the reaction CH3C(CH)O* → CH3CCH* + O* on Mo(110) was studied in optB88-vdW//rev-vdW-DF2 (remark: the same calculation in rev-vdW-DF2 missed its lab check), where its activation barrier from the adsorbed reactant equals 0.11 eV.